Compound, Case, Functional, Remark, Result
amorphous In-Ga-Zn oxide (In:Ga:Zn = 1:1:2), "Zn atom (neighbours O at 1.95, 1.98 and 2.11 Å; nearest metal Zn at 2.73 Å; 2.84 Å from the defect) with the most spin in its sphere at an O vacancy holding one H (charge 0; as H on metal; the missing O was bonded to 1 Ga and 2 Zn; nearest metals Ga at 1.8 Å, Zn at 2.1 Å, Zn at 2.7 Å, Zn at 2.8 Å and Zn at 3.7 Å)", r²SCAN, not checked against measurements; a learned potential made the glass; it may ionize in a larger cell; the isotropic part lacks core polarization; this form is never the stable one in HSE06, A_iso(⁶⁷Zn) 424 MHz; smallest-magnitude ⁶⁷Zn A-tensor principal component 415 MHz; ⁶⁷Zn hyperfine principal value (intermediate in magnitude) 416 MHz; largest-magnitude ⁶⁷Zn A-tensor principal component 441 MHz
Mg-doped wurtzite ZnO with Mg on 16.7% of cation sites, "(0001) epitaxial film, +3% biaxial strain, alloy modeled by one Zn40Mg8O48 SQS", r²SCAN+rVV10, -, ECN of Zn 4.0; mean bond length around Zn 1.989 Å; ECN of Mg 4.0; mean bond length around Mg 1.983 Å; ECN of O 4.0; mean bond length around O 1.988 Å
gas-phase ion-pair formation e⁻ + NHEt → NEt⁺ (rearranged) + H⁻ + e⁻, parent molecule: ethylaminyl radical, B2GP-PLYP-D3(BJ)//ωB97X-D3(BJ), not checked against measurements, thermodynamic threshold energy at 0 K 9.95 eV
bare (100) face of Si with tilted dimers in p(2×2) periodicity, "one impact of a neutral 12 eV He atom, normally incident, aimed 1.79 Å from a top-layer Si atom and 0.84 Å from one 1.4 Å deep, substrate temperature 0 K, depths relative to the highest substrate atom, negative above it", r²SCAN molecular dynamics, "one trajectory, not a mean", kinetic energy of the projectile at t = 18.8 fs 6.16 eV; kinetic energy of the projectile at t = 22.6 fs 5.37 eV; kinetic energy of the projectile at t = 28.7 fs 4.42 eV; kinetic energy of the projectile at t = 35.2 fs 6.84 eV; kinetic energy of the projectile at t = 41.9 fs 8.57 eV; kinetic energy of the projectile at t = 48.2 fs 8.73 eV